{"compound": "a free-standing (110) film of 3 cation layers cut from polar orthorhombic (Pca21) HfO2", "system": "polar axis c, bare", "method": "one-shot HSE06 on r2SCAN+rVV10 orbitals and geometries", "remark": "not checked against measurements; it may have no barrier to the lower form; only metastable; the k-mesh can miss a band edge", "mean IE of the two faces [eV]": 5.89, "Eea averaged over the two sides [eV]": 1.71, "calculated bandgap energy (counting any surface states) [eV]": 4.19}
{"compound": "unsupported 6-cation-layer (100) slab cleaved from ferroelectric o-Hf0.5Zr0.5O2 (Pca21)", "system": "clean slab, biaxial strain of -1.5%, polar axis along c, alternating Hf/Zr layers", "method": "r2SCAN+rVV10", "remark": "the same calculation in HSE06 missed its lab check; the k-mesh can miss a band edge", "bulk-referenced ionization potential of the positively polarized surface [eV]": 7.89, "bulk-based ionization potential (IP) of the negative polar face [eV]": 8.09}
{"compound": "unsupported 8-cation-layer ZrO2 (-101) slab cleaved from the monoclinic P21/c phase", "system": "pristine surfaces, ε_biaxial = -3%", "method": "r2SCAN+rVV10", "remark": "not checked against measurements; the k-mesh can miss a band edge", "mean IE of the two faces [eV]": 6.56, "Eea averaged over the two sides [eV]": 2.48, "calculated bandgap energy (counting any surface states) [eV]": 4.09}